Computed values

Calculations on trigonal BaTiV$_{2}$O$_{8}$ (space group P$\bar{3}$m1, No. 164) with r²SCAN yield an energy of formation of -3.0 eV per atom.

With r²SCAN, we obtain for orthorhombic Hf$_{3}$TiC$_{2}$N$_{2}$ (space group Pmm2, No. 25) an energy of formation of -1.6 eV per atom.

Calculations on orthorhombic CaAg$_{3}$Ga$_{2}$ (space group Cmmm, No. 65) with PET-OMAD-S (machine-learned potential) yield an energy of formation of -0.3 eV per atom.

With HSE06, we obtain for tetragonal HfCo$_{3}$Al$_{2}$ (space group P4/mmm, No. 123) an energy of formation of -0.3 eV per atom.

With WC, we obtain for rhombohedral MgLaPtAu (space group R3m, No. 160) an energy of formation of -0.8 eV per atom.

With HSE06, we obtain for Bi2K3Li2Rb (space group Pm) an energy of formation of -0.5 eV per atom.

With PBEsol, we obtain for trigonal BaCaZn$_{2}$Ge$_{2}$ (space group P$\bar{3}$m1, No. 164) an energy of formation of -0.5 eV per atom.

Calculations on Ti3RuAg4 (space group P4/mmm) with MACE-MPA-0 (machine-learned potential) yield an energy of formation of -0.1 eV per atom.